RPBE//r²SCAN+rVV10 predicts that the reaction O-H* + O-Co(iPr-amd)* → (O)2Co* + HiPr-amd (later ligand exchange; following O-H* + Co(iPr-amd)2 → O-Co(iPr-amd)* + HiPr-amd; the grafted Co is bonded to one O of the surface; iPr-amd = N,N'-diisopropylacetamidinato) on amorphous SiO₂ with an areal OH density of 4.1 groups/nm² (lateral cell area of 1.45 nm²) (remark: not checked against measurements; its electronic state is in doubt; may be largely strain; one patch of a glass that a learned potential made; the initial surface has a lower form; the reference surface isn't in its lowest form) has a reaction energy (to the separated products) of -0.74 eV and a reaction energy (to the adsorbed products, before desorption) of -1.56 eV. rev-vdW-DF2 gives the dissociation of adsorbed CH₂CNH into adsorbed CH₂CN and H on the Co/Si-terminated CoSi₂(110) surface (remark: not checked against measurements) a reaction energy (each species adsorbed separately) of 0.51 eV. r²SCAN+rVV10//rev-vdW-DF2 predicts that the Al(dmap)Cl₂* → AlCl₂* + dmap* step on the aluminum-terminated NiAl(100) surface (dmap: 1-dimethylamino-2-propoxide) (remark: this method puts whole depositions too far uphill) has a reaction energy (each species adsorbed separately) of 0.37 eV. RPBE//rev-vdW-DF2 predicts that the reaction Si3H8* → SiH3SiH2SiH2* + H* on Ru/Si-terminated CsCl-type RuSi(110) precovered with 3.1 PF3 per nm² (0.97 nm² cell) (remark: not checked against measurements; an adsorbate has partly split; it may split as it lands) has a reaction energy (each species adsorbed separately) of 0.09 eV.